{"compound": "OH-terminated α-cristobalite SiO2(101) bearing 4.9 single Si–OH groups per square nanometer", "system": "surface O atom (bonded to Si, and to Zr of the adsorbate; 0.2 Å below the adsorbate-free surface's top heavy atom) beside the adsorbed product of the step O-Zr(C5H5)(NMe2)2* + O3 → O-Zr(C5H5)(NMe2)(NMeCH2-OOOH)* (earlier: ZrCp(NMe2)3 binds at O-H and loses NMe2 as HNMe2), at a coverage of 0.61/nm²", "method": "PBEsol ΔSCF on r²SCAN+rVV10 geometries", "remark": "its lab check passed, but had no case like this; the product may have lower forms", "O 1s XPS binding energy referred to the vacuum level of the surface before adsorption and calibrated to a single measured peak [eV]": 536.68, "XPS chemical shift of O 1s from the substrate component [eV]": -1.26}